Calculations on LaCuO2 (C2/m, monoclinic) with r²SCANh yield a calculated bandgap of 3.59 eV.

Calculations on Mo2Ru3Al (Cmmm, orthorhombic) with DFT (PBEsol) yield a calculated bandgap of 0.00 eV.

Calculations on ZrPtGe (P-6m2, hexagonal) with hybrid DFT (HSE06) yield a calculated bandgap of 0.00 eV.

Calculations on AgRhGeS4 (Imma, orthorhombic) (on the lattice of AgRhSnS4) with PBE0-1/3 yield a calculated bandgap of 2.59 eV.

Calculations on Cs2NaCdF6 (Fm-3m, cubic) with HISS yield a calculated bandgap of 0.00 eV.

Calculations on ordered Ga0.25Al0.75As0.5P0.25Sb0.25 (Cm, monoclinic) with hybrid DFT (HSE06) yield a calculated bandgap of 1.22 eV.

With hybrid DFT (HSE06), we obtain for LiLa2NbO6 (P2_1/c, monoclinic) (+1.5% shear strain between [001] and [010]) a calculated bandgap of 5.15 eV.

Calculations on anatase (titania) with TASK yield a calculated bandgap of 3.00 eV. In the lab, it shows a band gap of 3.18 eV (anatase).

Calculations on Cd2HgSSe2 (P3m1, trigonal) with LAK yield a calculated bandgap of 0.63 eV.

Calculations on SrRh2Zn (R-3m, rhombohedral) with DFT (r2SCAN) yield a calculated bandgap of 0.00 eV.

With DFT (r2SCAN), we obtain for ordered Mg0.4Cd0.6S0.8Te0.2 (R3m, rhombohedral) (on the lattice of Mg2Zn3S4Te) a calculated bandgap of 1.01 eV.

Calculations on HfAuIn (F-43m, cubic) with TM yield a calculated bandgap of 0.29 eV.

Calculations on ZrW5N6 (P-3m1, trigonal) with hybrid DFT (HSE06) yield a calculated bandgap of 0.00 eV.

With DFT (PBEsol), we obtain for BeZn3Te4 (P-43m) a calculated bandgap of 1.81 eV.

With mBEEF, we obtain for zinc silicate (I-42m, tetragonal) (-0.5% uniaxial strain along [001]) a calculated bandgap of 3.45 eV. When unstrained Zn2SiO4 (willemite, R-3) is measured, the band gap is 5.4 eV.

With DFT-LDA, we obtain for ordered Mg0.5Zn0.5O (P4/nmm, tetragonal) (+3% uniaxial strain along [100]) a calculated bandgap of 2.04 eV. Experimentally, Mg0.5Zn0.5O (alloy) has a band gap of 4.5 eV (film, metastable solid solution).

Calculations on MgSi (P2_1/m, monoclinic) with hybrid DFT (HSE06) yield a calculated bandgap of 0.00 eV.

With HSE06+D3(BJ), we obtain for TiPt2S2Se4 (P3m1) (at 2 GPa) a calculated bandgap of 0.00 eV.

Calculations on Cs2MoOF5 (I4mm, tetragonal) (-3.6% biaxial strain in the (001) plane, other dimensions held) with hybrid DFT (HSE06) yield a calculated bandgap of 3.26 eV.

With DD-RSH-CAM, we obtain for Bi4SOSe2Cl4 (Cm, monoclinic) a calculated bandgap of 2.30 eV.

With hybrid DFT (HSE06), we obtain for Ca2Zn3CdSe2Te4 (C2) a calculated bandgap of 1.88 eV.

Calculations on ordered In0.4Ga0.4Al0.2P (I-4m2, tetragonal) (on the lattice of In2Ga2AlAs5) with DFT (r2SCAN) yield a calculated bandgap of 1.09 eV.

Calculations on Hf3Rh6Zn2Ga (Immm, orthorhombic) with HSEsol yield a calculated bandgap of 0.00 eV.

With HSE12, we obtain for CaMg2Ag3 (P4/mmm) a calculated bandgap of 0.00 eV.

Calculations on BiF3 (Cmcm) with r²SCAN+D3(BJ) yield a calculated bandgap of 5.48 eV.

Calculations on 3R-cuprous aluminate with hybrid DFT (HSE06) yield a calculated bandgap of 3.49 eV.

With PBEsol+DMFT, we obtain for PdNiTe4 (P2/m) (+6.75% shear strain between [001] and [010]) a calculated bandgap of 0.00 eV.

With DFT-LDA, we obtain for ordered Mg0.5Cd0.5Se0.5S0.5 (P1, triclinic) a calculated bandgap of 1.42 eV.

With hybrid DFT (HSE06), we obtain for WSiC2 (Pmn2_1, orthorhombic) a calculated bandgap of 0.00 eV.

With evGW0@r²SCAN, we obtain for ordered GaTe0.5S0.5 (P-3m1, trigonal) (+6.75% shear strain between [1-100] and [0001]) a calculated bandgap of 1.77 eV.

With DD-RSH-CAM, we obtain for ordered CaI1.25Cl0.75 (Cm, monoclinic) a calculated bandgap of 6.60 eV.

With MS1, we obtain for Zr2TiAg (P4/mmm, tetragonal) (on the lattice of Zr2TiCu) a calculated bandgap of 0.00 eV.